DFT results

## monoclinic Si3CGe2 [#8], neutral Ge_C, 30-site supercell, all Δμ = 0 relative to the elemental phases
LDA results
remark: doubtful: it includes the strain energy of another functional's geometry
formation energy: -1.07 eV

## triclinic gallia (Ga2O3) [#2], neutral O_i, Ga-rich case, periodic cell with 30 atoms
MACE-MPA-0+D3(BJ) (machine-learned potential) results
formation energy: 5.54 eV

## cubic BaHg [#221], neutral V_Hg, Ba-rich case, periodic cell with 32 atoms
vdW-DF2 results
remark: doubtful: it includes the strain energy of another functional's geometry
formation energy: 0.69 eV

## trigonal AuAg5 [#164], neutral V_Ag (site 2 of 3), Au-rich case, periodic cell with 24 atoms
GGA-PBE results
remark: doubtful: it includes the strain energy of another functional's geometry
formation energy: 0.69 eV

## B2 IrAl [Pm-3m], neutral Al-on-Ir antisite, 32-atom cell, Al-rich
GGA-PBE results
remark: doubtful: it includes the strain energy of another functional's geometry
formation energy: 0.29 eV

## orthorhombic ordered Ge0.5Si0.5O2 [#65], neutral V_O (next to 1 Ge and 2 Si), in-plane biaxial strain of +2%, (001)-oriented ({001} in the tetragonal setting), supercell size 24 atoms, elemental reference states
SevenNet-l3i5 (machine-learned potential) results
formation energy: 4.36 eV

## ZrSi2 [Cmcm], neutral B interstitial, 30-atom cell, Si-rich
r²SCAN results
formation energy: 2.61 eV

## monoclinic ordered Ga0.4Al0.6As [#8], neutral V_Al (site 2 of 3), 30-site supercell, all Δμ = 0 relative to the elemental phases
SevenNet-0+D3(BJ) (machine-learned potential) results
formation energy: 2.60 eV

## monoclinic PdNb2O3S3 [#8], neutral O_i, 27-site supercell, all Δμ = 0 relative to the elemental phases
LDA results
remark: doubtful: it includes the strain energy of another functional's geometry
formation energy: -1.17 eV

## triclinic RbAuIBr2 [#2], neutral Rb_i, 30-site supercell, all Δμ = 0 relative to the elemental phases
PET-MAD-S 1.6 (machine-learned potential) results
remark: doubtful
formation energy: -2.47 eV

## Cr23C6-type Co23B6, neutral B_i, Co-rich case, periodic cell with 29 atoms
PET-OMat-S (machine-learned potential) results
formation energy: 0.76 eV

## WMoTe4 [P-6m2], neutral Cu interstitial, 24-atom cell, from the pure elements
PET-OMat-S (machine-learned potential) results
remark: doubtful: it includes the strain energy of another functional's geometry
formation energy: 1.66 eV

## triclinic Ru3Ga4 [#2], neutral V_Ru (10-fold site), Ga-rich case, periodic cell with 35 atoms
GGA-PBE results
remark: doubtful: it includes the strain energy of another functional's geometry
formation energy: 0.15 eV

## cubic Si4Ge3C [#215], neutral V_Ge, 32-site supercell, all Δμ = 0 relative to the elemental phases
PET-OMAD-S (machine-learned potential) results
formation energy: 1.81 eV

## cubic barium tin oxide, neutral Sn_i, 35-site supercell, all Δμ = 0 relative to the elemental phases
PET-OMat-S (machine-learned potential) results
formation energy: 7.94 eV

## trigonal ordered In0.75Ga0.25Se0.5S0.5 [#156], neutral S_Se (site 2 of 2), 32-site supercell, all Δμ = 0 relative to the elemental phases
LDA results
remark: doubtful: it includes the strain energy of another functional's geometry
formation energy: -0.27 eV